(100) crystal plane of beta-phase ZrF4, as a surface, reaction Zr(OCH3)3* + F* + Si(CH3)3(OCH3)(g) → Zr(OCH3)4* + SiF(CH3)3(g) at a top Zr atom (originally bonded to 6 F), surface area of 1.54 nm² per cell
functional: HSE06-D3(BJ)//r2SCAN+rVV10
remark: not checked against measurements; a state may be metastable
ΔE_rxn for the ligand-uptake step: -0.04 eV

elementary step SiH2N(C(CH3)(NCH3))(CH3)* → SiH2* + Me-amd* on the (10-11) surface of ruthenium, Me-amd: N,N'-dimethylacetamidinate
functional: optB88-vdW//rev-vdW-DF2
remark: not checked against measurements
ΔE_rxn (species adsorbed separately): -0.51 eV

amorphous HfO2 surface with an OH density of 6.7 nm⁻², reaction [C4H10O3P]H* + Hf(NMe2)4 → [C4H10O3P]Hf(NMe2)3* + HNMe2 (Hf(NMe2)4 = tetrakis(dimethylamido)hafnium) at a full inhibitor layer of butylphosphonic acid (bound by BuPO3H2 + OH* → PC4H10O3* + H2O; 3.3 per nm²), A = 1.19 nm² per cell
functional: ωB97M-V//r2SCAN+rVV10
remark: not checked against measurements; from a constrained structure, not a true saddle; one patch of a glass that a learned potential made; the top may be a constrained point on the way into the layer
transition-state energy relative to the separated reactants: -0.57 eV

Ga2O3 (amorphous), Ga atom (bonded to 5 O at 1.86 to 2.02 Å), undefected host, quenched structure no. 1
functional: DFT-r2SCAN
remark: such values missed their lab check; a learned potential made the glass
⁷¹Ga quadrupolar coupling constant C_Q: -9.0 MHz
quadrupolar asymmetry parameter η_Q: 0.37

electron-impact cracking of SiH2(OH) gas to SiH(OH)⁺ + H + 2e⁻
functional: ωB97M-V//ωB97X-D3(BJ)
remark: not checked against measurements
thermodynamic threshold energy at 0 K: 10.93 eV

loss of the last ligand from Al(N(CH3)3)* to form Al* and N(CH3)3* on Rh(111)
functional: RPBE//rev-vdW-DF2
intrinsic activation energy of the surface step, from the adsorbed reactant: 1.17 eV

the gas-phase dissociation GaH(NMe2) → GaH + NMe2
functional: B2GP-PLYP-D3(BJ)//ωB97X-D3(BJ)
remark: not checked against measurements
energy required to break the bond at T = 0 K: 1.74 eV

CoCl2(10-14), reaction Co* + 2 Cl* + 2 Hhfac(g) → Co vacancy + Co(hfac)2(g) + 2 HCl(g) at a top Co atom (originally bonded to 5 Cl), 1.49 nm² cell
functional: RPBE//r2SCAN+rVV10
remark: r2SCAN+rVV10 missed its lab check on which materials etch; another spin state is close in energy
overall reaction energy per atom removed: 0.58 eV